First-principles data

tetragonal K₂TaSbO₆ (space group #123) by MACE-MPA-0 (machine-learned potential) -> lowest zone-center optical phonon frequency (negative if imaginary) 53.53 cm^-1
Ce3SnO8 (space group C2/m) by MACE-MPA-0+D3(BJ) (machine-learned potential) -> lowest zone-center optical phonon frequency (negative if imaginary) 107.8 cm^-1
tetragonal LaIrSi₃ (space group #107) by PET-OMat-S (machine-learned potential) -> lowest zone-center optical phonon frequency (negative if imaginary) 111.6 cm^-1
cubic WS₃ (space group #221) by PET-OMAD-S (machine-learned potential) -> lowest zone-center optical phonon frequency (negative if imaginary) 48.42 cm^-1